We ran AM05 on Mn2PI in R-3m (remark: not the ground state; doubtful: it includes the strain energy of another functional's geometry) and found that its enthalpy of formation is -0.07 eV atom⁻¹.